DFT results

Compound & Space group & Method & G [GPa] & Young modulus [GPa] \\
\hline
CdGa2SnN4 & I-42m & r2SCAN & 75 & 194 \\